DFT results

ZnPtSc (space group P63/mmc, #194) by r2SCAN => ρ 10.06 g/cm³, atomisation energy per atom 4.64 eV atom⁻¹, Fermi-level density of states 0.689 per eV per atom
AuMgSb (space group F-43m, #216) by r2SCAN => bulk modulus K 79 GPa
TiSi5O12 (space group I-4m2, #119) by r2SCAN => magnetic moment 0.00 μB/atom
HgTlO (space group C2/m, #12) by r2SCAN+rVV10 => ρ 10.12 g/cm³, atomisation energy per atom 2.48 eV atom⁻¹
InV2N (space group P63/mmc, #194) by r2SCAN => calculated band gap 0.00 eV
CaEuSi2O6 (space group Fm-3m) by r2SCAN => magnetic moment 0.70 μB/atom
zincblende zinc(II) selenide (space group F-43m, #216) by HSEsol => calculated lowest direct bandgap 2.35 eV, ρ 5.36 g/cm³, signed distance to the hull of all other phases (positive above) -509 meV atom⁻¹; vs expt.: band gap = 2.7 eV (zincblende, 298 K), density = 5.27 g/cm³ (zincblende)
rubidium perchlorate (RbClO4) (space group P21/m, #11) by r2SCAN => ρ 3.04 g/cm³, signed distance to the hull of all other phases (positive above) 44 meV atom⁻¹, atomisation energy per atom 2.92 eV atom⁻¹; vs expt.: RbClO4 (orthorhombic, Pnma): density = 3.014 g/cm³ (single crystal)